{"compound": "Sr2In3Sn intermetallic", "space_group": "#8", "method": "PBEsol", "frequency of the lowest Γ-point optical mode (negative values denote imaginary frequencies) [1/cm]": 44.81, "electron-phonon coupling constant λ": 0.546, "300 K electron mean free path [nm]": 4.593}